Computed values

Formula; Symmetry; System; Theory; Remark; Result; experiment
C4H6N2Se2Ge; Pmmn; -; rVV10; doubtful: it relaxed to a cell whose proportions differ from the given one's by over 8%; calculated smallest direct gap 2.665 eV; -
Al2SnO5; Pnnm; -; vdW-DF2; doubtful: it includes the strain energy of another functional's geometry; E_f -2.52 eV/atom; -
Ga3Sb2; R-3m; -; HSE; -; E_f 0.10 eV/atom; -
Cu9In2Ge; P4/mmm; +2% (110) biaxial strain; HSE; -; calculated bandgap energy 0.00 eV; -
Pb3SnSe2Te2; P4/mmm; -1.5% strain applied along the [110] axis; MS1; -; average volume per atom 30.8 Å3/atom; -
TaPt2Pd; Pmmn; -; PBEsol+DMFT; -; "largest screened d-shell local moment in the paramagnetic phase 0.005 Bohr magnetons; largest instantaneous d-electron local moment 0.787 Bohr magnetons; quasiparticle mass enhancement 1.012"; -
Cd5HgS3TeSe2; Cm; -0.8% (001) biaxial strain; r²SCAN; -; calculated bandgap energy 0.60 eV; -
Cr5Co3; Cmmm; -; GGA-PBEsol; -; min. optical phonon freq. at Γ (imag. as negative) 115.2 cm⁻¹; -
Nb3AlN2; P63/mmc; -; MS0; doubtful: it includes the strain energy of another functional's geometry; E_f -0.77 eV/atom; -
CaPdGa; P21/c; -; r²SCAN; -; elastic Debye temperature θD 268.9 K; -
TiZr6Bi; P-3; -; r²SCAN; -; average volume per atom 22.6 Å3/atom; -
Cs2CdSnTeSe3; P21; -; GGA-PBEsol; -; electron band mass 0.75 mₑ; -
TaCr3Al2C2; P3m1; -; HSE; -; bulk modulus B0 209 GPa; -
Mg6WO8; Fm-3m; -; GGA-PBEsol; -; E_f -2.50 eV/atom; -
Mn3N; P6322; +1.6% (10-10) biaxial strain; r²SCAN; -; net magnetic moment μ 2.34 μB/atom; -
KTlRuF6; F-43m; -; SevenNet-l3i5 (machine-learned potential); -; average volume per atom 18.0 Å3/atom; -
Ba3In2As2P2; Cm; +0.75% (001) biaxial strain; GGA-PBEsol; -; average volume per atom 29.8 Å3/atom; -
Mn2AlGa; P4/mmm; -; HSE; doubtful; "shear modulus (VRH average) 47.02 GPa; Hill-averaged Young's modulus 114.4 GPa; stiffness matrix element C11 142.5 GPa; stiffness matrix element C12 47.91 GPa; stiffness matrix element C13 32.09 GPa; stiffness matrix element C33 106.2 GPa"; -
Ba3ZrTi2O9; Amm2; at a pressure of 3 GPa; GGA-PBEsol; -; calculated bandgap energy 2.11 eV; -
Zr3TiC2Ga2; P3m1; -; r²SCAN; -; "theoretical density 6.217 g/cm3; mean NN distance 2.413 Å; unit cell dimension a 3.272 Å; cell parameter along the c axis 13.97 Å; ⟨dNN⟩ (Ga site, 12-fold coordination) 3.109 Å"; -
In3GaPAs3; P3m1; +0.75% biaxial strain in the (0001) plane; PBE0; -; calculated bandgap energy 1.14 eV; -
Ba3Ga4Si2; C2/m; -; r²SCAN; -; DOS within ~0.2 eV of EF 0.420 states/eV per atom; -
B8 MgTe; -; -1% strain applied along the [1-100] axis; HSE; -; "calculated smallest direct gap 2.823 eV; hole conductivity effective mass (directional harmonic mean) 0.317 mₑ; ΔE vs. the undeformed cell 0.305 meV/atom; longitudinal stress in uniaxial tension (+) or compression (−) -0.644 GPa"; unstrained MgTe (zincblende, F-43m): band gap = 3.4 eV (direct, low temperature)
C8H6S2; P21/c; [001]–[010] shear strain: +1.2%; rVV10; -; "ΔE vs. the undeformed cell 0.048 meV/atom; shear component of the stress tensor 0.078 GPa"; -
BaCuSb; P63/mmc; (10-10) plane strained biaxially by +1.5%, remaining dimensions unchanged; GGA-PBEsol; -; "ΔE vs. the undeformed cell 4.218 meV/atom; average in-plane stress (σxx + σyy)/2 (tensile > 0) 1.618 GPa"; -
V3Co; Pm-3n; +1% strain applied along the [110] axis; r²SCAN; -; "theoretical density 7.123 g/cm3; mean NN distance 2.376 Å; shortest V–neighbor distance in the first coordination shell 2.304 Å; maximum first-shell V–neighbour separation r_max 2.844 Å; strain averaged over the two transverse directions -0.289 %"; -
C6H8N2O2Se; P21/c; -; rVV10; -; calculated smallest direct gap 2.473 eV; -
In2AlN3; P-3m1; -; HSE; -; calculated smallest direct gap 2.357 eV; -
In5P2N2Sb; C2; -; MACE-MPA-0 (machine-learned potential); -; "shear modulus (VRH average) 25.94 GPa; Hill-averaged Young's modulus 69.53 GPa; Poisson's ratio νH in the Hill approximation 0.340; Vickers hardness predicted by an empirical model 3.917 GPa; polycrystalline longitudinal elastic wave velocity vl 4.337 km s⁻¹; polycrystalline transverse sound velocity 2.135 km s⁻¹"; -
infinite-layer SrCuO2; -; -; LDA; -; "DOS within ~0.2 eV of EF 0.185 states/eV per atom; ⟨vF⟩ 6.561 10⁵ m/s"; -
Cs2Ca2PAs; I-4m2; -; HSE; -; calculated bandgap energy 2.32 eV; -
Pt2NiRu3; R3m; -; HSE; -; E_f 0.66 eV/atom; -